Relaxed structures from a DFT study of O on C's site at the Lomer edge dislocation in C (Fd-3m)

They can include metastable forms and reference structures, such as a clean host or a free molecule. Learned potentials proposed many of the starting structures, and made any amorphous part.

The defect in the dipole's cell (C559O, charge +2), relaxed in r2SCAN:
560
Lattice="12.608 -12.6352 -1.2587 12.6073 12.6352 1.2585 0 0 10.0687" pbc="T T T"
C 12.62 -11.264 0.003
C 13.99 -10.374 0.002
C 11.486 -10.321 0.003
C 12.911 -7.662 0.001
C 15.446 -7.689 0
C 7.975 -7.57 0
C 10.436 -7.63 0
C 11.687 -6.756 0
C 14.191 -6.769 0
C 16.75 -6.789 0
C 6.722 -6.737 0
C 9.222 -6.741 0
C 5.482 -4.233 0
C 7.962 -4.233 0
C 10.395 -4.133 0
C 12.86 -4.07 -0.001
C 15.406 -4.034 -0.002
C 18.011 -4.006 0
C 20.648 -4.005 0
C 6.722 -3.435 0
C 4.312 -3.305 0
C 9.132 -3.305 0
C 11.552 -3.189 0
C 14.054 -3.146 0
C 16.639 -3.089 0.003
C 19.329 -3.102 -0.004
C 22.02 -3.089 0.003
C 5.924 -0.85 -0.001
C 7.52 -0.85 -0.001
C 0.998 -0.469 0.001
C 3.503 -0.546 0
C 9.941 -0.545 0
C 12.446 -0.468 0.001
C 14.963 -0.41 0.004
C 23.695 -0.41 0.004
C 17.578 -0.309 -0.005
C 21.081 -0.31 -0.005
C 19.33 -2.085 1.214
C 17.757 -1.199 1.242
C 20.901 -1.199 1.242
C 12.475 -12.157 1.259
C 14.07 -9.481 1.259
C 11.566 -9.436 1.261
C 12.872 -8.558 1.259
C 15.415 -8.601 1.259
C 10.401 -8.501 1.258
C 6.722 -5.902 1.258
C 9.222 -5.895 1.258
C 11.685 -5.874 1.258
C 14.188 -5.861 1.258
C 16.749 -5.86 1.26
C 19.329 -5.86 1.259
C 5.469 -5.068 1.258
C 7.974 -5.068 1.258
C 10.433 -5.003 1.258
C 12.905 -4.966 1.258
C 15.443 -4.946 1.259
C 18.028 -4.923 1.262
C 6.722 -2.627 1.258
C 4.378 -2.439 1.258
C 9.065 -2.439 1.258
C 11.461 -2.297 1.258
C 13.969 -2.252 1.258
C 16.573 -2.188 1.256
C 22.086 -2.188 1.256
C 5.637 -1.676 1.258
C 7.806 -1.676 1.258
C 3.319 -1.433 1.259
C 10.125 -1.433 1.258
C 12.595 -1.357 1.259
C 15.124 -1.304 1.259
C 23.535 -1.304 1.259
C 5.171 1.188 1.258
C 8.273 1.187 1.258
C 2.541 1.313 1.259
C 10.903 1.313 1.259
C 13.431 1.372 1.262
C 15.901 1.451 1.264
C 22.758 1.451 1.264
C 18.239 1.669 1.254
C 20.419 1.668 1.254
C 6.721 2.071 1.259
C 3.979 2.185 1.259
C 9.464 2.184 1.259
C 12.061 2.261 1.26
C 14.565 2.314 1.262
C 16.979 2.44 1.257
C 21.68 2.44 1.256
C 19.329 2.617 1.253
C 5.426 4.898 1.259
C 8.017 4.898 1.259
C 10.605 4.946 1.259
C 13.14 4.973 1.259
C 15.615 5.006 1.259
C 18.076 5.065 1.258
C 6.722 5.835 1.259
C 9.301 5.847 1.259
C 11.86 5.866 1.259
C 14.364 5.879 1.259
C 16.829 5.894 1.258
C 15.656 8.502 1.258
C 10.646 8.601 1.257
C 13.191 8.566 1.258
C 14.499 9.446 1.258
C 11.997 9.49 1.259
C 12.613 -11.27 2.516
C 13.985 -10.378 2.516
C 11.475 -10.332 2.516
C 12.911 -7.662 2.516
C 15.446 -7.688 2.517
C 7.974 -7.572 2.517
C 10.435 -7.631 2.516
C 11.686 -6.757 2.517
C 14.191 -6.769 2.517
C 16.751 -6.785 2.518
C 6.722 -6.738 2.517
C 9.222 -6.742 2.517
C 5.482 -4.232 2.517
C 7.962 -4.232 2.517
C 10.396 -4.133 2.517
C 12.862 -4.069 2.516
C 15.408 -4.033 2.516
C 18.014 -3.977 2.514
C 20.645 -3.977 2.514
C 6.722 -3.435 2.517
C 4.311 -3.305 2.517
C 9.133 -3.305 2.517
C 11.554 -3.19 2.517
C 14.059 -3.147 2.517
C 16.644 -3.091 2.516
C 22.015 -3.091 2.516
C 19.33 -3.01 2.504
C 5.923 -0.85 2.517
C 7.52 -0.85 2.517
C 0.988 -0.47 2.517
C 3.499 -0.546 2.517
C 9.944 -0.546 2.517
C 12.455 -0.47 2.517
C 14.989 -0.422 2.517
C 23.67 -0.422 2.517
C 17.605 -0.317 2.511
C 21.054 -0.317 2.511
C 5.001 0.31 2.517
C 8.442 0.31 2.517
C 2.398 0.427 2.517
C 11.046 0.427 2.517
C 13.576 0.479 2.517
C 16.09 0.549 2.515
C 22.568 0.549 2.515
C 18.528 0.841 2.512
C 20.13 0.841 2.513
C 6.722 2.995 2.517
C 4.043 3.088 2.517
C 9.4 3.088 2.517
C 11.981 3.154 2.518
C 14.486 3.199 2.519
C 16.915 3.304 2.517
C 21.743 3.304 2.517
C 19.329 3.427 2.515
C 5.41 3.967 2.518
C 8.033 3.967 2.518
C 10.636 4.035 2.518
C 13.179 4.077 2.518
C 15.65 4.135 2.517
C 18.089 4.228 2.516
C 20.57 4.228 2.516
C 16.829 6.74 2.517
C 9.302 6.775 2.518
C 11.863 6.774 2.517
C 14.366 6.761 2.517
C 15.618 7.633 2.517
C 8.023 7.713 2.521
C 10.608 7.689 2.517
C 13.146 7.669 2.517
C 14.59 10.338 2.517
C 12.082 10.384 2.517
C 13.456 11.278 2.518
C 12.475 -12.157 3.774
C 14.07 -9.481 3.774
C 11.566 -9.436 3.772
C 12.872 -8.558 3.773
C 15.415 -8.6 3.774
C 10.401 -8.501 3.775
C 6.722 -5.902 3.775
C 9.222 -5.895 3.775
C 11.685 -5.874 3.775
C 14.189 -5.861 3.775
C 16.751 -5.855 3.775
C 19.33 -5.851 3.775
C 5.469 -5.068 3.775
C 7.974 -5.068 3.775
C 10.434 -5.003 3.775
C 12.906 -4.966 3.775
C 15.444 -4.946 3.775
C 18.034 -4.908 3.775
C 6.722 -2.626 3.775
C 4.378 -2.439 3.775
C 9.066 -2.439 3.775
C 11.463 -2.297 3.775
C 13.973 -2.252 3.775
C 16.579 -2.186 3.775
C 22.08 -2.186 3.775
C 19.33 -2.075 3.775
C 5.637 -1.676 3.775
C 7.807 -1.676 3.775
C 3.317 -1.434 3.775
C 10.126 -1.433 3.775
C 12.599 -1.358 3.775
C 15.133 -1.308 3.775
C 23.526 -1.308 3.775
C 17.772 -1.194 3.775
C 20.887 -1.194 3.775
C 5.17 1.188 3.775
C 8.273 1.188 3.775
C 2.538 1.312 3.775
C 10.905 1.312 3.775
C 13.439 1.366 3.775
C 15.915 1.436 3.775
C 22.743 1.436 3.775
C 18.241 1.669 3.775
C 20.417 1.669 3.775
C 6.721 2.071 3.775
C 3.978 2.184 3.775
C 9.466 2.184 3.775
C 12.066 2.258 3.775
C 14.576 2.303 3.775
C 16.981 2.436 3.775
C 21.677 2.436 3.775
C 19.329 2.618 3.775
C 5.426 4.901 3.776
C 8.017 4.901 3.776
C 10.605 4.947 3.776
C 13.14 4.973 3.775
C 15.616 5.004 3.775
C 18.077 5.064 3.775
C 6.722 5.841 3.776
C 9.3 5.85 3.776
C 11.86 5.867 3.775
C 14.365 5.878 3.775
C 16.829 5.893 3.775
C 15.655 8.503 3.775
C 10.643 8.602 3.775
C 13.188 8.566 3.775
C 14.497 9.445 3.775
C 11.992 9.488 3.776
C 12.62 -11.264 5.03
C 13.99 -10.374 5.031
C 11.486 -10.321 5.03
C 12.911 -7.662 5.032
C 15.446 -7.688 5.032
C 7.975 -7.57 5.033
C 10.436 -7.63 5.033
C 11.687 -6.756 5.033
C 14.191 -6.768 5.033
C 16.751 -6.785 5.032
C 6.722 -6.737 5.034
C 9.222 -6.741 5.033
C 5.482 -4.232 5.033
C 7.962 -4.232 5.033
C 10.396 -4.133 5.033
C 12.862 -4.069 5.033
C 15.408 -4.033 5.034
C 18.014 -3.977 5.036
C 20.645 -3.977 5.036
C 6.722 -3.435 5.033
C 4.311 -3.305 5.033
C 9.133 -3.305 5.033
C 11.554 -3.19 5.033
C 14.059 -3.147 5.033
C 16.644 -3.091 5.033
C 22.015 -3.091 5.033
C 19.329 -3.01 5.046
C 5.923 -0.85 5.033
C 7.52 -0.85 5.033
C 0.988 -0.47 5.033
C 3.499 -0.546 5.033
C 9.944 -0.546 5.033
C 12.455 -0.47 5.033
C 14.989 -0.422 5.033
C 23.669 -0.422 5.033
C 17.605 -0.317 5.039
C 21.054 -0.317 5.039
C 5.001 0.31 5.033
C 8.442 0.31 5.033
C 2.398 0.427 5.033
C 11.046 0.427 5.033
C 13.576 0.479 5.032
C 16.09 0.549 5.035
C 22.568 0.549 5.035
C 18.528 0.841 5.037
C 20.13 0.841 5.037
C 6.722 2.996 5.033
C 4.043 3.089 5.033
C 9.4 3.089 5.033
C 11.981 3.154 5.032
C 14.486 3.199 5.031
C 16.915 3.304 5.033
C 21.743 3.304 5.033
C 19.329 3.427 5.035
C 5.41 3.968 5.033
C 8.033 3.968 5.033
C 10.636 4.035 5.033
C 13.179 4.077 5.032
C 15.65 4.135 5.033
C 18.089 4.228 5.034
C 20.57 4.228 5.034
C 16.829 6.74 5.033
C 9.3 6.781 5.034
C 11.862 6.774 5.033
C 14.366 6.761 5.033
C 15.617 7.633 5.033
C 8.017 7.727 5.034
C 10.607 7.689 5.034
C 13.145 7.669 5.033
C 14.587 10.338 5.034
C 12.078 10.383 5.034
C 13.452 11.277 5.034
C 12.499 -12.142 6.288
C 14.071 -9.481 6.291
C 11.569 -9.431 6.29
C 12.874 -8.555 6.291
C 15.416 -8.6 6.291
C 10.403 -8.497 6.292
C 6.722 -5.901 6.292
C 9.222 -5.894 6.292
C 11.685 -5.874 6.292
C 14.188 -5.861 6.292
C 16.749 -5.86 6.29
C 19.329 -5.86 6.29
C 5.469 -5.068 6.292
C 7.974 -5.068 6.292
C 10.433 -5.002 6.292
C 12.905 -4.966 6.292
C 15.443 -4.946 6.291
C 18.028 -4.922 6.288
C 6.722 -2.627 6.292
C 4.378 -2.439 6.292
C 9.065 -2.439 6.292
C 11.461 -2.297 6.292
C 13.969 -2.252 6.292
C 16.573 -2.188 6.294
C 22.086 -2.188 6.294
C 19.33 -2.085 6.336
C 5.637 -1.676 6.292
C 7.806 -1.676 6.292
C 3.319 -1.433 6.292
C 10.125 -1.433 6.292
C 12.595 -1.357 6.291
C 15.124 -1.304 6.291
C 23.535 -1.304 6.291
C 17.757 -1.199 6.308
C 20.901 -1.2 6.308
C 5.171 1.188 6.292
C 8.273 1.188 6.292
C 2.541 1.313 6.291
C 10.903 1.313 6.291
C 13.431 1.372 6.288
C 15.901 1.451 6.286
C 22.758 1.451 6.286
C 18.239 1.668 6.296
C 20.419 1.668 6.296
C 6.721 2.071 6.292
C 3.979 2.185 6.291
C 9.464 2.185 6.291
C 12.061 2.261 6.29
C 14.565 2.314 6.288
C 16.979 2.44 6.293
C 21.68 2.44 6.293
C 19.329 2.617 6.297
C 5.426 4.901 6.291
C 8.017 4.901 6.291
C 10.605 4.947 6.291
C 13.14 4.973 6.291
C 15.615 5.006 6.291
C 18.076 5.065 6.292
C 6.722 5.841 6.291
C 9.3 5.85 6.291
C 11.86 5.867 6.291
C 14.364 5.879 6.291
C 16.829 5.894 6.292
C 15.654 8.503 6.292
C 10.643 8.602 6.292
C 13.188 8.566 6.292
C 14.496 9.445 6.292
C 11.992 9.488 6.292
C 16.75 -6.789 7.55
C 18.011 -4.006 7.55
C 14.054 -3.146 7.55
C 16.639 -3.089 7.547
C 22.02 -3.089 7.547
C 0.998 -0.469 7.549
C 12.446 -0.469 7.549
C 14.963 -0.41 7.546
C 23.695 -0.41 7.546
C 2.405 0.43 7.55
C 11.039 0.43 7.55
C 13.553 0.494 7.547
C 16.016 0.6 7.547
C 22.642 0.6 7.547
C 11.981 3.155 7.549
C 14.482 3.204 7.548
C 5.41 3.968 7.55
C 8.033 3.967 7.55
C 10.635 4.036 7.55
C 13.177 4.08 7.549
C 9.302 6.775 7.549
C 8.023 7.713 7.547
C 10.608 7.689 7.55
C 13.456 11.278 7.55
C 12.622 -11.263 7.551
C 13.993 -10.371 7.551
C 11.494 -10.312 7.551
C 12.911 -7.661 7.551
C 15.446 -7.689 7.55
C 7.975 -7.569 7.551
C 10.437 -7.629 7.551
C 11.687 -6.756 7.551
C 14.191 -6.768 7.55
C 6.722 -6.736 7.551
C 9.223 -6.74 7.551
C 5.482 -4.232 7.551
C 7.962 -4.232 7.551
C 10.395 -4.133 7.55
C 12.86 -4.07 7.551
C 15.406 -4.034 7.552
C 20.648 -4.006 7.55
C 6.722 -3.435 7.551
C 4.312 -3.305 7.551
C 9.132 -3.305 7.551
C 11.552 -3.189 7.55
C 19.329 -3.102 7.554
C 5.924 -0.85 7.551
C 7.52 -0.85 7.551
C 3.503 -0.546 7.55
C 9.941 -0.545 7.55
C 17.578 -0.31 7.555
C 21.081 -0.31 7.555
C 5.003 0.311 7.55
C 8.44 0.311 7.55
C 18.516 0.843 7.562
C 20.142 0.843 7.562
C 6.722 2.995 7.55
C 4.043 3.088 7.55
C 9.4 3.088 7.55
C 16.913 3.308 7.55
C 21.746 3.308 7.55
C 19.329 3.431 7.551
C 15.648 4.138 7.55
C 18.088 4.231 7.551
C 20.571 4.231 7.551
C 16.829 6.741 7.55
C 11.863 6.774 7.551
C 14.366 6.761 7.55
C 15.617 7.633 7.55
C 13.145 7.67 7.55
C 14.59 10.338 7.55
C 12.082 10.384 7.55
C 12.499 -12.142 8.813
C 14.07 -9.481 8.811
C 11.569 -9.431 8.812
C 12.874 -8.555 8.811
C 15.416 -8.6 8.81
C 10.403 -8.497 8.81
C 6.722 -5.901 8.81
C 9.222 -5.894 8.81
C 11.684 -5.874 8.81
C 14.188 -5.862 8.81
C 16.747 -5.865 8.809
C 19.33 -5.868 8.809
C 5.469 -5.067 8.81
C 7.974 -5.068 8.809
C 10.433 -5.002 8.809
C 12.905 -4.966 8.809
C 15.442 -4.948 8.809
C 18.027 -4.933 8.809
C 6.722 -2.627 8.809
C 4.38 -2.44 8.809
C 9.063 -2.44 8.809
C 11.454 -2.297 8.809
C 13.95 -2.253 8.809
O 19.328 -2.328 8.809
C 16.553 -2.193 8.809
C 22.106 -2.193 8.809
C 5.638 -1.677 8.809
C 7.806 -1.676 8.809
C 3.323 -1.432 8.809
C 10.12 -1.432 8.809
C 12.579 -1.351 8.809
C 15.047 -1.263 8.809
C 23.611 -1.263 8.809
C 17.406 -1.027 8.809
C 21.254 -1.027 8.809
C 5.171 1.187 8.809
C 8.273 1.187 8.809
C 2.541 1.313 8.809
C 10.902 1.313 8.809
C 13.43 1.373 8.809
C 15.89 1.459 8.809
C 22.768 1.459 8.809
C 18.237 1.674 8.809
C 20.421 1.674 8.809
C 6.721 2.071 8.809
C 3.98 2.186 8.809
C 9.463 2.186 8.809
C 12.058 2.264 8.809
C 14.557 2.324 8.809
C 16.975 2.445 8.809
C 21.683 2.445 8.809
C 19.329 2.623 8.809
C 5.426 4.898 8.809
C 8.017 4.898 8.809
C 10.605 4.946 8.809
C 13.14 4.974 8.809
C 15.614 5.007 8.809
C 18.076 5.066 8.809
C 6.722 5.835 8.808
C 9.301 5.847 8.808
C 11.86 5.867 8.809
C 14.364 5.88 8.809
C 16.828 5.895 8.809
C 15.656 8.502 8.809
C 10.646 8.601 8.811
C 13.191 8.565 8.809
C 14.499 9.446 8.809
C 11.997 9.489 8.808
C 5.003 0.311 10.068
C 8.44 0.311 10.068
C 2.405 0.43 10.069
C 11.039 0.43 10.069
C 13.553 0.494 10.072
C 16.016 0.6 10.071
C 22.643 0.6 10.071
C 18.516 0.843 10.057
C 20.142 0.842 10.057
C 6.722 2.994 10.068
C 4.043 3.088 10.068
C 9.4 3.088 10.068
C 11.981 3.155 10.069
C 14.482 3.204 10.071
C 16.913 3.308 10.068
C 21.746 3.308 10.068
C 19.329 3.431 10.067
C 5.41 3.967 10.068
C 8.033 3.967 10.068
C 10.635 4.035 10.068
C 13.177 4.08 10.069
C 15.648 4.138 10.069
C 18.088 4.231 10.068
C 20.571 4.231 10.068
C 16.829 6.741 10.068
C 9.304 6.771 10.068
C 11.863 6.773 10.068
C 14.366 6.761 10.068
C 15.618 7.633 10.068
C 8.024 7.702 10.068
C 10.609 7.687 10.068
C 13.146 7.669 10.068
C 14.596 10.338 10.068
C 12.101 10.382 10.068
C 13.472 11.284 10.068
